## CsMg4SbBi2 (P4/mmm)
GGA-PBEsol results
hole mass (harmonic mean over directions): 0.263 m_e
shear modulus (Hill average): 14.95 GPa
Young's modulus (Hill average): 36.75 GPa
elastic constant C11: 57.82 GPa
elastic constant C12: 9.90 GPa

## CsLi2TeI (I4mm)
GGA-PBEsol results
remark: doubtful
hole mass (harmonic mean over directions): 1.058 m_e

## MgCdZn2Te4 (I-4)
GGA-PBEsol results
hole mass (harmonic mean over directions): 0.225 m_e
shear modulus (Hill average): 17.30 GPa
Young's modulus (Hill average): 45.89 GPa
highest zone-centre vibration of the computed cell: 247.1 cm⁻¹
energy of mixing from MgZnTe2 and CdZnTe2 in the I-42d structure: 0.405 meV/atom
Poisson's ratio (Hill average): 0.326

## RbTl2CO3F (P21/m)
r²SCAN results
remark: doubtful
hole mass (harmonic mean over directions): 3.914 m_e

## ZnCu2SiSe2Te2 (C2)
mBEEF results
hole mass (harmonic mean over directions): 0.285 m_e

## MgCd3Se3Te (P3m1)
r²SCAN-L results
hole mass (harmonic mean over directions): 0.401 m_e

## LiTaOsSn intermetallic (F-43m)
DFT-LDA results
hole mass (harmonic mean over directions): 0.481 m_e

## Rb2CaZnF6 (rubidium calcium zinc fluoride) (Fm-3m)
rev-vdW-DF2 results
hole mass (harmonic mean over directions): 2.048 m_e

## K2MgTe2 (potassium magnesium telluride) (Ibam)
MGGAC results
hole mass (harmonic mean over directions): 2.029 m_e

## Cs2GeF4Br2 (I4/mmm)
r²SCAN results
remark: doubtful
hole mass (harmonic mean over directions): 3.473 m_e

## RbMgBiBr6 (P312)
LAK results
hole mass (harmonic mean over directions): 3.635 m_e

## KLi2P (potassium lithium phosphide) (R-3m)
GGA-PBEsol results
hole mass (harmonic mean over directions): 0.416 m_e
shear modulus (Hill average): 17.34 GPa
Young's modulus (Hill average): 41.82 GPa
elastic constant C11: 86.29 GPa
elastic constant C12: 12.64 GPa

## La4Ba2S5O3 (Cm)
r²SCAN+D4 results
hole mass (harmonic mean over directions): 1.517 m_e

## Al3B2As5 (Imm2)
DFT-LDA results
hole mass (harmonic mean over directions): 0.234 m_e

## LaSeF (lanthanum fluoride selenide) (R-3m)
WC results
hole mass (harmonic mean over directions): 0.728 m_e

## YGaN2 (yttrium gallium nitride) (P-4m2)
GLLB-SC results
hole mass (harmonic mean over directions): 1.598 m_e

## Na4H4TeS3 (Cm)
r²SCAN+D3(BJ) results
hole mass (harmonic mean over directions): 0.972 m_e

## AlYSbAsO8 (I-4m2)
r²SCAN results
hole mass (harmonic mean over directions): 1.794 m_e

## Zn5CdS3Se3 (P3m1)
GGA-PBEsol results
hole mass (harmonic mean over directions): 0.315 m_e
shear modulus (Hill average): 27.83 GPa
Young's modulus (Hill average): 73.47 GPa
elastic constant C11: 111.0 GPa
elastic constant C12: 48.04 GPa

## Cs2HgIBr3 (Immm)
mBEEF results
hole mass (harmonic mean over directions): 0.470 m_e

## Na3LiBe2S4 (sodium lithium beryllium sulfide) (Cm)
optB88-vdW results
remark: doubtful
hole mass (harmonic mean over directions): 2.156 m_e

## Zn5MgS4Se2 (P3m1)
r²SCAN+D3(BJ)-ATM results
hole mass (harmonic mean over directions): 0.460 m_e

## InAlGa2As3Sb (Cm)
DFT-LDA results
remark: doubtful: the gap is so narrow that the bands may be inverted
hole mass (harmonic mean over directions): 0.054 m_e

## ZnTiO3 (zinc metatitanate) (Cmc21)
r²SCAN+D3(BJ) results
hole mass (harmonic mean over directions): 1.828 m_e